Simulation summary

the RPA on the spins' coupling (on r2SCAN+U's orbitals) run on LuCr2Mo5O12 in No. 146 finished: E_AFM − EFM (RPA) = -291 meV per magnetic atom
HSE06 run on Cd6BeCoCr16S32 in No. 156 finished: mean atomic volume = 19 Å³ per atom